Simulation summary

crystal	system	method	remark	result
adsorbate-free Ru (0001) facet	O atom (in Cl3MoO; bonded to Mo, and to Ru of the surface) of the adsorbed product of the step MoOCl4 → MoOCl3* + Cl*, at a coverage of 0.99/nm²	PBEsol ΔSCF on r²SCAN+rVV10 geometries	not checked against measurements; the product may have lower forms	O 1s XPS chemical shift referenced to O bonded to Mo in the free MoOCl4 molecule after addition of the adsorbate-free surface's work function -3.78 eV
amorphous Al2O3 on monolayer MoS2	O atom (bonded to 1 S at 1.53 Å and 1 Al at 1.87 Å with an angle of 149°; 0.0 Å from the defect's centre; 0.2 Å into the amorphous Al2O3 from the interface) at an O dangling bond (backed by one Al) (charge +1; 0.2 Å into the amorphous Al2O3 from the interface) in a stack	r²SCAN ΔSCF on HSE06+D3(BJ) geometries	atoms' shifts narrowly missed their lab check; one small model of the interface; atoms move off their sites	O 1s binding energy shift relative to the average inside the defect-free amorphous Al2O3 1.62 eV
amorphous InGaZnO4	O atom (neighbours Ga at 1.81 Å (which has 4 O), Zn at 1.93 Å (5 O), Zn at 2.01 Å (3 O); 2.6 Å from the defect) at interstitial H (charge -1; as H on metal; nearest metals Zn at 1.6 Å, Zn at 1.8 Å, Ga at 2.6 Å, Zn at 2.7 Å and In at 3.2 Å)	r²SCAN ΔSCF	not checked against measurements; a learned potential made the glass; usually not the lowest form at this charge; without the cell's charged background, about 0.2 eV higher per unit of positive charge	O 1s XPS binding energy shift vs. the mean over O atoms in the defect-free film -0.75 eV
amorphous In-Ga-Zn oxide (In:Ga:Zn = 3:2:1)	O atom (of a hydroxyl; neighbours In at 2.10 Å (which has 5 O), Zn at 2.17 Å (5 O), In at 2.41 Å (4 O); H at 0.979 Å; 0.98 Å from the defect) at interstitial H (charge -1; as a hydroxyl; nearest metals Zn at 2.3 Å, In at 2.5 Å, Ga at 2.6 Å, In at 2.8 Å and In at 3.4 Å)	LAK ΔSCF on r²SCAN geometries	a learned potential made the glass; it may ionize in a larger cell; metals trap two of the electrons, and in HSE06 such forms are almost never as stable as charge +1; without the cell's charged background, about 0.2 eV higher per unit of positive charge	O 1s XPS binding energy shift vs. the mean over O atoms in the defect-free film 1.21 eV
HfO2 on In-terminated InAs(001)	O atom (bonded to 1 Hf at 1.93 Å and 1 In at 2.02 Å with an angle of 128°; at the interface) in a stack	r²SCAN ΔSCF on HSE06 geometries	atoms' shifts narrowly missed their lab check; one small model of the interface	oxygen 1s binding energy minus its average over the interior of the amorphous HfO2 layer -1.44 eV
amorphous SiO2 with an amorphous Al2O3 overlayer	O atom (bonded to 3 Al at 1.73 to 1.91 Å; 2.2 Å from the defect's centre; 5.2 Å into the amorphous Al2O3 from the interface) at an O vacancy (charge 0; 4.4 Å into the amorphous Al2O3 from the interface) in a stack	HSE06 ΔSCF	atoms' shifts narrowly missed their lab check; one small model of the interface; includes a wider rearrangement of the stack; atoms move off their sites	ΔE_B(O 1s) relative to the same atom in the defect-free system -0.60 eV
monoclinic hafnium oxide	Va_O, charge +2, on the O site with 3 Hf at 2.04 to 2.14 Å, atom: O with 4 Hf at 2.08 to 2.40 Å, 2.1 Å from the defect	PBEsol ΔSCF on r²SCAN geometries	such values missed their lab check	O 1s core-level shift relative to the same site in the perfect crystal 0.82 eV; O 1s BE shift referenced to the mean over O sites in the pristine host 1.06 eV
amorphous In-Ga-Zn oxide (In:Ga:Zn = 2:1:1)	O atom (neighbours Zn at 1.89 Å (which has 3 O), Zn at 2.00 Å (4 O), In at 2.11 Å (5 O), In at 2.26 Å (6 O); 2.7 Å from the defect) at an O vacancy holding one H (charge +1; as H on metal; the missing O was bonded to 2 In and 2 Zn; nearest metals Zn at 2.0 Å, In at 2.2 Å, In at 2.2 Å, Zn at 2.5 Å and Zn at 3.5 Å)	r²SCAN ΔSCF	not checked against measurements; a learned potential made the glass; without the cell's charged background, about 0.2 eV higher per unit of positive charge	O 1s XPS binding energy shift vs. the mean over O atoms in the defect-free film 0.77 eV
amorphous ternary oxide containing gallium and zinc in a mole ratio of 1 to 5	O atom (neighbours Zn at 1.95 Å (which has 4 O), Zn at 1.95 Å (4 O), Ga at 2.08 Å (4 O), Zn at 2.11 Å (5 O); 3.87 Å from the defect) at an O vacancy holding one H (charge -1; as H on metal; the missing O was bonded to 1 Ga and 3 Zn; nearest metals Zn at 1.4 Å, Zn at 1.9 Å, Zn at 2.0 Å, Ga at 2.3 Å and Zn at 3.3 Å)	r²SCAN ΔSCF	not checked against measurements; a learned potential made the glass; it may ionize in a larger cell; metals trap two of the electrons, and in HSE06 such forms are almost never as stable as charge +1; without the cell's charged background, about 0.2 eV higher per unit of positive charge	O 1s XPS binding energy shift vs. the mean over O atoms in the defect-free film -1.14 eV
beta-silicon nitride	(O_i + O_i) complex, charge 0, on the N site with 3 Si at 1.73 to 1.74 Å, atom: O with 2 Si at 1.61 to 1.71 Å, part of the defect	PBEsol ΔSCF on r²SCAN geometries	such values missed their lab check	ΔE_B(O 1s) relative to O_N (q = +1) -2.99 eV
Al2O3 (amorphous) on In2O3(001) (bixbyite)	O atom (bonded to 1 H at 0.96 Å and 2 Al at 1.81 to 1.87 Å; bonded to the added H; 3.6 Å into the amorphous Al2O3 from the interface) at interstitial H (charge +1; 4.2 Å into the amorphous Al2O3 from the interface) in a stack	PBEsol ΔSCF on HSE06 geometries	atoms' shifts narrowly missed their lab check; one small model of the interface; includes a wider rearrangement of the stack	ΔE_B(O 1s) relative to the same atom in the defect-free system 2.25 eV; O 1s initial-state shift referenced to the same atom without the defect 1.82 eV; final-state term of ΔE_B(O 1s) relative to the same atom in the defect-free model 0.43 eV
bare Ge(100), with buckled dimers (p(2×2))	O atom (bonded to 3 Ge of the surface) of reacted O2 (split into 2 × O (on Ge)), coverage 0.78 per nm²	r²SCAN ΔSCF on r²SCAN+rVV10 geometries	not checked against measurements; other products may be lower	oxygen 1s core-electron binding energy shift (ΔCEBE) from O bonded to 2 H in gaseous H2O -4.39 eV; initial-state O 1s chemical shift referenced to O bonded to 2 H atoms in the free H2O molecule 0.84 eV; O 1s BE shift due to final-state effects, referenced to O with 2 bonded H neighbors in H2O vapor -5.23 eV